DFT results

CaEuO2 (space group P4/mmm) by r2SCAN+U → energy of the trivalent state above the divalent one 0.97 eV per ion, shrinkage in volume from the divalent to the trivalent state 7.1 %
(C4H6O2)(Cl2) (space group P-1) by r2SCAN+D4 → net magnetic moment 0.00 μB/atom